First-principles data

BGaN2 (space group P3m1, No. 156) was studied in PBEsol, where its mh* (harmonic average over directions) equals 0.710 m_e, its Hill shear modulus equals 138.2 GPa, its Hill-averaged Young's modulus equals 349.1 GPa, its single-crystal elastic constant C11 equals 400.4 GPa and its single-crystal elastic constant C12 equals 163.3 GPa.